Compound & System & Theory & Remark & Result \\
\hline
gaseous RhOF2 & name: difluorooxorhodium & PBE0-D3(BJ)//ωB97X-D3(BJ) & not checked against measurements & IE_v 11.48 eV; electron affinity (vertical) 2.40 eV; adiabatic electron affinity (AEA) 3.10 eV \\
gas-phase abstraction Mo(PhEt)2 + OH → Mo(cyclo[C(CHCH3)CHCHCHCHCH])(PhEt) + H2O & PhEt: ethylbenzene & ωB97X-D3(BJ) & - & entropy change of the reaction at 298 K and 1 bar 23.0 J/(mol K); ΔZPE_rxn -3.0 kJ mol⁻¹ \\
Al(CH2CHCH2)Cl* fragmentation step giving AlCl* + CH2CHCH2* on a NiAl(110) slab with an Al/Ni mixed termination & - & harmonic transition-state theory on rev-vdW-DF2 & this method missed its lab check on barriers; the saddle has no imaginary mode on a rigid slab & log10 k_fwd (s⁻¹) at 200 °C 8.1; log10 k_fwd (s⁻¹) at 300 °C 8.7; log10 k_fwd (s⁻¹) at 400 °C 9.2; log10 of the backward rate constant in site⁻¹ s⁻¹ at 300 °C and unit coverages 10.9 \\
a-InGaZnO4 obtained at a quenching rate of 270 K ps⁻¹ & In atom (bonded to 6 O; 3.87 Å from the defect) at interstitial H (charge -1; as H on metal; nearest metals Ga at 1.8 Å, Zn at 1.8 Å, Zn at 2.0 Å, Ga at 2.7 Å and In at 3.5 Å) & DFT (r2SCAN) & such values missed their lab check, which had only other elements; a learned potential made the glass; usually not the lowest form at this charge & C_Q(¹¹⁵In) 186 MHz; electric field gradient asymmetry parameter 0.43 \\
SiH3(NMe2) adsorbed on bare rutile SnO2(110) & not dissociated, surface concentration 0.78E14 cm-2 & HSE06-D3//r2SCAN+rVV10 & not checked against measurements; depends on the slab's thickness; at best metastable, as a reacted form is lower in r2SCAN+rVV10 & Ead (negative values indicate attraction to the surface) -1.88 eV \\
gaseous V(SH) & name: (sulfanyl)vanadium & ωB97X-D3(BJ) & - & ω_harm (mode 1 of 3, numbered by increasing wavenumber) 384 1/cm; ω_harm (mode 2 of 3, numbered by increasing wavenumber) 512 1/cm; ω_harm (mode 3 of 3, numbered by increasing wavenumber) 2718 1/cm \\
a-TiO2 (4.1 OH/nm²) & reaction O-H* + Ru(EtCp)2 → O-Ru(EtCp)* + EtCpH (Ru(EtCp)2 = bis(ethylcyclopentadienyl)ruthenium) at a full inhibitor layer of 3-hexyne (bound by hexyne + H* → C6H11*; 2.7 per nm²), less one molecule per cell,, in-plane cell area 1.46 nm² & HSE06-D3(BJ)//r2SCAN+rVV10 & not checked against measurements; an unconfirmed saddle; one patch of a glass that a learned potential made & transition-state energy relative to the separated reactants 1.34 eV; activation energy Ea referenced to the adsorbed state 2.51 eV; TS energy on the inhibited surface relative to that on the uninhibited surface, each at its best site 1.00 eV \\
GaF3(01-12) at its fivefold site & reaction Ga* + F* + Hacac(g) → Ga(acac)* + HF(g) at a top Ga atom (originally bonded to 5 F), 2.01 nm² cell & RPBE//r2SCAN+rVV10 & not checked against measurements & energy of reaction for ligand uptake -0.17 eV \\